Formula	Space group	Case	Method	Remark	Result
Mg2MnIBr5	Cm	spins ferromagnetic	r2SCAN+rVV10	-	net magnetic moment μ 0.56 μB/atom
trigonal ZrPt₃Se₆Te₂	P3m1	-	rev-vdW-DF2	-	average volume per atom 23.1 Å³ per atom
orthorhombic ScHTeSe	Cmc2₁	-	r2SCAN+rVV10	-	theoretical band gap Eg 0.46 eV
monoclinic Cd₂HgO₃	C2/m	on the lattice of Mg2HgO3	optB88-vdW	-	theoretical band gap Eg 0.00 eV
Ca4NiS6	R-3c	-	PET-OMAD-S (machine-learned potential)	-	elastic constant C44 24.20 GPa; VRH Poisson's ratio 0.282; polycrystalline longitudinal elastic wave velocity vl 5.239 km/s; speed of sound (shear waves, polycrystal) 2.886 km/s; Debye temperature from elastic constants 352.3 K
monoclinic C₂H₂N₆O₄	P2₁/c	at 6 GPa	DD-PBE0	-	theoretical direct band gap 5.996 eV
monoclinic Pd₅Mg	C2/m	-	DFT (PBEsol)	without LO-TO splitting	highest-frequency Γ mode without LO–TO splitting 276 cm^-1
tetragonal Na₂SnBrI₃	I4mm	at 6 GPa	HSE06 hybrid DFT	-	theoretical band gap Eg 0.33 eV